Simulation summary

We ran r2SCAN-D4/SMD//B3LYP-D4 on the aqueous cleavage of the Si-N bond of Si(OH)-NH at a corner of the cage Si4(NH)6, whose other corners bear H (a cluster model of silicon nitride) by water (in neat water with 3 additional explicit waters, direct route without adduct formation) (remark: this method missed its lab check) and found that its G(reactant complex) − G(separated reactants) at 25 °C is -2.4 kJ mol⁻¹, its G(TS) − G(separated reactants) at 25 °C for forming Si-O and breaking Si-N is 46.2 kJ mol⁻¹ and its product-complex free energy at 25 °C, referenced to the free reactants is -99.1 kJ mol⁻¹.